compound; space group; case; theory; remark; formation energy relative to the unstrained crystal at -1.5% hydrostatic volume strain, charge -1, Fermi energy at the valence band edge [meV]; formation energy relative to the unstrained crystal at +1.5% hydrostatic volume strain, charge -1, Fermi energy at the valence band edge [meV]; ΔE_form (-2% biaxial strain, (001) plane, q = -1, E_F at VBM) [meV]; ΔE_form (+2% biaxial strain, (001) plane, q = -1, E_F at VBM) [meV]; change in defect formation energy at -1% strain under uniaxial stress along [100], charge state -1, Fermi level at the VBM [meV]; change in defect formation energy at +1% strain under uniaxial stress along [100], charge state -1, Fermi level at the VBM [meV]
hafnium oxide; Pca21, No. 29; nearest-neighbor Sr_Hf–Sr_Hf pair, lowest-energy configuration for each charge state; HSE06 hybrid DFT; "the supercell may bias an open shell's anisotropy; not checked against measurements"; 586; -569; 870; -884; 98; -103